{"formula": "Cr3Si-type SnMo3", "xc": "RPBE", "remark": "not checked against measurements", "areal ballistic conductance for transport normal to the (001) plane [×10¹⁵ S/m²]": 0.755, "areal ballistic conductance for transport normal to the (110) plane [×10¹⁵ S/m²]": 0.734, "areal ballistic conductance for transport normal to the (111) plane [×10¹⁵ S/m²]": 0.734, "average Sharvin conductance per unit area over all plane orientations [×10¹⁵ S/m²]": 0.742}
{"formula": "PdIrB", "sg": "#43", "case": "structure optimized with r2SCAN, axes chosen so that b > a > c", "xc": "PBEsol", "areal ballistic conductance for transport normal to the (111) plane [×10¹⁵ S/m²]": 0.468}
{"formula": "FeTaP", "sg": "#62", "case": "r²SCAN meta-GGA geometry, axes labelled c, a, b from longest to shortest", "xc": "PBEsol", "areal ballistic conductance for transport normal to the (001) plane [×10¹⁵ S/m²]": 0.183, "areal ballistic conductance for transport normal to the (100) plane [×10¹⁵ S/m²]": 0.179, "areal ballistic conductance for transport normal to the (010) plane [×10¹⁵ S/m²]": 0.223, "areal ballistic conductance for transport normal to the (110) plane [×10¹⁵ S/m²]": 0.209, "areal ballistic conductance for transport normal to the (101) plane [×10¹⁵ S/m²]": 0.183, "areal ballistic conductance for transport normal to the (011) plane [×10¹⁵ S/m²]": 0.219}
{"formula": "L12 Pt3In", "sg": "Pm-3m", "case": "r2SCAN structure", "xc": "LAK", "areal ballistic conductance for transport normal to the (001) plane [×10¹⁵ S/m²]": 0.767, "areal ballistic conductance for transport normal to the (110) plane [×10¹⁵ S/m²]": 0.757, "areal ballistic conductance for transport normal to the (111) plane [×10¹⁵ S/m²]": 0.769}
{"formula": "Al3NiY", "sg": "#62", "case": "r²SCAN meta-GGA geometry, axes labelled c, a, b from longest to shortest", "xc": "LAK", "areal ballistic conductance for transport normal to the (001) plane [×10¹⁵ S/m²]": 0.230, "areal ballistic conductance for transport normal to the (100) plane [×10¹⁵ S/m²]": 0.278, "areal ballistic conductance for transport normal to the (010) plane [×10¹⁵ S/m²]": 0.589, "areal ballistic conductance for transport normal to the (110) plane [×10¹⁵ S/m²]": 0.542, "areal ballistic conductance for transport normal to the (101) plane [×10¹⁵ S/m²]": 0.272, "areal ballistic conductance for transport normal to the (011) plane [×10¹⁵ S/m²]": 0.559}
{"formula": "MgNi6Ge6", "sg": "P6/mmm", "case": "r2SCAN structure", "xc": "r²SCAN + SOC", "areal ballistic conductance for transport normal to the (0001) plane [×10¹⁵ S/m²]": 0.779, "areal ballistic conductance for transport normal to the (10-10) plane [×10¹⁵ S/m²]": 0.433, "areal ballistic conductance for transport normal to the (11-20) plane [×10¹⁵ S/m²]": 0.433, "areal ballistic conductance for transport normal to the (10-11) plane [×10¹⁵ S/m²]": 0.541}
{"formula": "RuTiGe", "sg": "#46", "case": "structure optimized with r2SCAN, axes chosen so that b > a > c", "xc": "r2SCAN", "areal ballistic conductance for transport normal to the (111) plane [×10¹⁵ S/m²]": 0.193}
{"formula": "BaRu3Sn6", "sg": "Cmcm", "case": "r2SCAN structure, axes c < a < b", "xc": "r²SCAN + SOC", "areal ballistic conductance for transport normal to the (111) plane [×10¹⁵ S/m²]": 0.279}
{"formula": "V3Ta2Si", "sg": "#194", "case": "r2SCAN-relaxed structure", "xc": "PBEsol", "areal ballistic conductance for transport normal to the (0001) plane [×10¹⁵ S/m²]": 0.710, "areal ballistic conductance for transport normal to the (10-10) plane [×10¹⁵ S/m²]": 0.556, "areal ballistic conductance for transport normal to the (11-20) plane [×10¹⁵ S/m²]": 0.570, "areal ballistic conductance for transport normal to the (10-11) plane [×10¹⁵ S/m²]": 0.617}
{"formula": "Sn2Ni2La", "sg": "#139", "case": "r2SCAN-relaxed structure", "xc": "r²SCAN + SOC", "areal ballistic conductance for transport normal to the (001) plane [×10¹⁵ S/m²]": 0.633, "areal ballistic conductance for transport normal to the (100) plane [×10¹⁵ S/m²]": 0.558, "areal ballistic conductance for transport normal to the (110) plane [×10¹⁵ S/m²]": 0.552, "areal ballistic conductance for transport normal to the (101) plane [×10¹⁵ S/m²]": 0.601, "areal ballistic conductance for transport normal to the (111) plane [×10¹⁵ S/m²]": 0.575}
{"formula": "Ga6PdLa", "sg": "#123", "case": "r2SCAN-relaxed structure", "xc": "r²SCAN + SOC", "areal ballistic conductance for transport normal to the (001) plane [×10¹⁵ S/m²]": 0.276, "areal ballistic conductance for transport normal to the (100) plane [×10¹⁵ S/m²]": 0.480, "areal ballistic conductance for transport normal to the (110) plane [×10¹⁵ S/m²]": 0.459, "areal ballistic conductance for transport normal to the (101) plane [×10¹⁵ S/m²]": 0.450, "areal ballistic conductance for transport normal to the (111) plane [×10¹⁵ S/m²]": 0.444}
{"formula": "BiCu", "sg": "#51", "case": "r²SCAN meta-GGA geometry, axes labelled c, a, b from longest to shortest", "xc": "r²SCAN + SOC", "remark": "without dispersion, so weakly bound layers or chains may lie too far apart", "areal ballistic conductance for transport normal to the (001) plane [×10¹⁵ S/m²]": 0.0742, "areal ballistic conductance for transport normal to the (100) plane [×10¹⁵ S/m²]": 0.343, "areal ballistic conductance for transport normal to the (010) plane [×10¹⁵ S/m²]": 0.348, "areal ballistic conductance for transport normal to the (110) plane [×10¹⁵ S/m²]": 0.361, "areal ballistic conductance for transport normal to the (101) plane [×10¹⁵ S/m²]": 0.297, "areal ballistic conductance for transport normal to the (011) plane [×10¹⁵ S/m²]": 0.311}
{"formula": "IrNbSi", "sg": "#62", "case": "r²SCAN meta-GGA geometry, axes labelled c, a, b from longest to shortest", "xc": "r²SCAN + SOC", "areal ballistic conductance for transport normal to the (111) plane [×10¹⁵ S/m²]": 0.157}
{"formula": "CuPtAsS2", "sg": "Cmc21", "case": "r2SCAN structure, axes a < c < b", "xc": "PBEsol", "remark": "its Fermi surface is small, so slight doping could change this greatly; it has a gap, or nearly one, in some functional, so may be no metal", "areal ballistic conductance for transport normal to the (001) plane [×10¹⁵ S/m²]": 0.0392, "areal ballistic conductance for transport normal to the (100) plane [×10¹⁵ S/m²]": 0.0455, "areal ballistic conductance for transport normal to the (010) plane [×10¹⁵ S/m²]": 0.0324, "areal ballistic conductance for transport normal to the (110) plane [×10¹⁵ S/m²]": 0.0452, "areal ballistic conductance for transport normal to the (101) plane [×10¹⁵ S/m²]": 0.0440, "areal ballistic conductance for transport normal to the (011) plane [×10¹⁵ S/m²]": 0.0386}
{"formula": "TaBe12", "sg": "I4/mmm", "case": "r2SCAN structure", "xc": "LAK", "areal ballistic conductance for transport normal to the (001) plane [×10¹⁵ S/m²]": 0.610, "areal ballistic conductance for transport normal to the (100) plane [×10¹⁵ S/m²]": 0.400, "areal ballistic conductance for transport normal to the (110) plane [×10¹⁵ S/m²]": 0.422, "areal ballistic conductance for transport normal to the (101) plane [×10¹⁵ S/m²]": 0.565, "areal ballistic conductance for transport normal to the (111) plane [×10¹⁵ S/m²]": 0.537}
{"formula": "CsCu4Se3", "sg": "P4/mmm", "case": "r2SCAN structure", "xc": "r2SCAN", "areal ballistic conductance for transport normal to the (001) plane [×10¹⁵ S/m²]": 0.0766, "areal ballistic conductance for transport normal to the (100) plane [×10¹⁵ S/m²]": 0.275, "areal ballistic conductance for transport normal to the (110) plane [×10¹⁵ S/m²]": 0.266, "areal ballistic conductance for transport normal to the (101) plane [×10¹⁵ S/m²]": 0.262, "areal ballistic conductance for transport normal to the (111) plane [×10¹⁵ S/m²]": 0.259}
{"formula": "cubic Laves phase YAl2", "xc": "RPBE", "remark": "not checked against measurements", "areal ballistic conductance for transport normal to the (001) plane [×10¹⁵ S/m²]": 0.424, "areal ballistic conductance for transport normal to the (110) plane [×10¹⁵ S/m²]": 0.434, "areal ballistic conductance for transport normal to the (111) plane [×10¹⁵ S/m²]": 0.428, "average Sharvin conductance per unit area over all plane orientations [×10¹⁵ S/m²]": 0.433}
{"formula": "beta-WB", "sg": "Cmcm", "case": "r2SCAN structure, axes c < a < b", "xc": "LAK", "areal ballistic conductance for transport normal to the (001) plane [×10¹⁵ S/m²]": 1.23, "areal ballistic conductance for transport normal to the (100) plane [×10¹⁵ S/m²]": 0.914, "areal ballistic conductance for transport normal to the (010) plane [×10¹⁵ S/m²]": 0.977, "areal ballistic conductance for transport normal to the (110) plane [×10¹⁵ S/m²]": 0.934, "areal ballistic conductance for transport normal to the (101) plane [×10¹⁵ S/m²]": 1.05, "areal ballistic conductance for transport normal to the (011) plane [×10¹⁵ S/m²]": 1.19}
{"formula": "Ca3Ni7B2", "sg": "R-3m", "case": "r2SCAN structure", "xc": "PBEsol", "areal ballistic conductance for transport normal to the (0001) plane [×10¹⁵ S/m²]": 0.280, "areal ballistic conductance for transport normal to the (10-10) plane [×10¹⁵ S/m²]": 0.172, "areal ballistic conductance for transport normal to the (11-20) plane [×10¹⁵ S/m²]": 0.172, "areal ballistic conductance for transport normal to the (10-11) plane [×10¹⁵ S/m²]": 0.179}
{"formula": "ZrP", "sg": "Fm-3m", "xc": "LAK", "remark": "not checked against measurements", "areal ballistic conductance for transport normal to the (001) plane [×10¹⁵ S/m²]": 0.697, "areal ballistic conductance for transport normal to the (110) plane [×10¹⁵ S/m²]": 0.794, "areal ballistic conductance for transport normal to the (111) plane [×10¹⁵ S/m²]": 0.837, "average Sharvin conductance per unit area over all plane orientations [×10¹⁵ S/m²]": 0.789}
{"formula": "Ga2Au2Sr", "sg": "#129", "case": "r2SCAN-relaxed structure", "xc": "LAK", "areal ballistic conductance for transport normal to the (001) plane [×10¹⁵ S/m²]": 0.295, "areal ballistic conductance for transport normal to the (100) plane [×10¹⁵ S/m²]": 0.636, "areal ballistic conductance for transport normal to the (110) plane [×10¹⁵ S/m²]": 0.597, "areal ballistic conductance for transport normal to the (101) plane [×10¹⁵ S/m²]": 0.608, "areal ballistic conductance for transport normal to the (111) plane [×10¹⁵ S/m²]": 0.584}
{"formula": "AlMgSi", "sg": "#62", "xc": "RPBE", "remark": "not checked against measurements", "areal ballistic conductance for transport normal to the (111) plane [×10¹⁵ S/m²]": 0.586, "average Sharvin conductance per unit area over all plane orientations [×10¹⁵ S/m²]": 0.530}
{"formula": "YGe3", "sg": "#63", "case": "structure optimized with r2SCAN, axes chosen so that b > a > c", "xc": "LAK", "areal ballistic conductance for transport normal to the (111) plane [×10¹⁵ S/m²]": 0.518}
{"formula": "Pd5AlI2", "sg": "I4/mmm", "case": "r2SCAN structure", "xc": "HSE06", "remark": "without dispersion, so weakly bound layers or chains may lie too far apart", "areal ballistic conductance for transport normal to the (001) plane [×10¹⁵ S/m²]": 0.0573, "areal ballistic conductance for transport normal to the (100) plane [×10¹⁵ S/m²]": 0.182, "areal ballistic conductance for transport normal to the (110) plane [×10¹⁵ S/m²]": 0.233, "areal ballistic conductance for transport normal to the (101) plane [×10¹⁵ S/m²]": 0.180, "areal ballistic conductance for transport normal to the (111) plane [×10¹⁵ S/m²]": 0.231}
{"formula": "In2Ba", "sg": "#74", "case": "crystal structure from r²SCAN, cell edges a, b, c in order of increasing length", "xc": "LAK", "areal ballistic conductance for transport normal to the (001) plane [×10¹⁵ S/m²]": 0.0974, "areal ballistic conductance for transport normal to the (100) plane [×10¹⁵ S/m²]": 0.134, "areal ballistic conductance for transport normal to the (010) plane [×10¹⁵ S/m²]": 0.0819, "areal ballistic conductance for transport normal to the (110) plane [×10¹⁵ S/m²]": 0.126, "areal ballistic conductance for transport normal to the (101) plane [×10¹⁵ S/m²]": 0.130, "areal ballistic conductance for transport normal to the (011) plane [×10¹⁵ S/m²]": 0.0955}
{"formula": "BaIn", "sg": "Cmcm", "case": "r2SCAN structure, axes c < a < b", "xc": "LAK", "areal ballistic conductance for transport normal to the (001) plane [×10¹⁵ S/m²]": 0.123, "areal ballistic conductance for transport normal to the (100) plane [×10¹⁵ S/m²]": 0.126, "areal ballistic conductance for transport normal to the (010) plane [×10¹⁵ S/m²]": 0.112, "areal ballistic conductance for transport normal to the (110) plane [×10¹⁵ S/m²]": 0.127, "areal ballistic conductance for transport normal to the (101) plane [×10¹⁵ S/m²]": 0.134, "areal ballistic conductance for transport normal to the (011) plane [×10¹⁵ S/m²]": 0.124}
{"formula": "YRhGe", "sg": "Pnma", "case": "r2SCAN structure, axes b < a < c", "xc": "PBEsol", "areal ballistic conductance for transport normal to the (001) plane [×10¹⁵ S/m²]": 0.280, "areal ballistic conductance for transport normal to the (100) plane [×10¹⁵ S/m²]": 0.296, "areal ballistic conductance for transport normal to the (010) plane [×10¹⁵ S/m²]": 0.391, "areal ballistic conductance for transport normal to the (110) plane [×10¹⁵ S/m²]": 0.371, "areal ballistic conductance for transport normal to the (101) plane [×10¹⁵ S/m²]": 0.304, "areal ballistic conductance for transport normal to the (011) plane [×10¹⁵ S/m²]": 0.389}
{"formula": "Ru5Si3", "sg": "Pbam", "case": "r2SCAN structure, axes c < a < b", "xc": "r2SCAN", "areal ballistic conductance for transport normal to the (111) plane [×10¹⁵ S/m²]": 0.551}
{"formula": "PtYGe", "sg": "#62", "case": "r²SCAN meta-GGA geometry, axes labelled c, a, b from longest to shortest", "xc": "LAK", "areal ballistic conductance for transport normal to the (111) plane [×10¹⁵ S/m²]": 0.477}
{"formula": "NiLaAsO", "sg": "#129", "case": "r2SCAN-relaxed structure", "xc": "LAK", "areal ballistic conductance for transport normal to the (001) plane [×10¹⁵ S/m²]": 0.0342, "areal ballistic conductance for transport normal to the (100) plane [×10¹⁵ S/m²]": 0.564, "areal ballistic conductance for transport normal to the (110) plane [×10¹⁵ S/m²]": 0.529, "areal ballistic conductance for transport normal to the (101) plane [×10¹⁵ S/m²]": 0.506, "areal ballistic conductance for transport normal to the (111) plane [×10¹⁵ S/m²]": 0.500}
{"formula": "CuZrSi2", "sg": "#129", "case": "r2SCAN-relaxed structure", "xc": "HSE06", "areal ballistic conductance for transport normal to the (001) plane [×10¹⁵ S/m²]": 0.368, "areal ballistic conductance for transport normal to the (100) plane [×10¹⁵ S/m²]": 0.549, "areal ballistic conductance for transport normal to the (110) plane [×10¹⁵ S/m²]": 0.499, "areal ballistic conductance for transport normal to the (101) plane [×10¹⁵ S/m²]": 0.539, "areal ballistic conductance for transport normal to the (111) plane [×10¹⁵ S/m²]": 0.501}
{"formula": "GaNiLu", "sg": "#62", "case": "r²SCAN meta-GGA geometry, axes labelled c, a, b from longest to shortest", "xc": "LAK", "areal ballistic conductance for transport normal to the (001) plane [×10¹⁵ S/m²]": 0.348, "areal ballistic conductance for transport normal to the (100) plane [×10¹⁵ S/m²]": 0.506, "areal ballistic conductance for transport normal to the (010) plane [×10¹⁵ S/m²]": 0.600, "areal ballistic conductance for transport normal to the (110) plane [×10¹⁵ S/m²]": 0.595, "areal ballistic conductance for transport normal to the (101) plane [×10¹⁵ S/m²]": 0.470, "areal ballistic conductance for transport normal to the (011) plane [×10¹⁵ S/m²]": 0.549}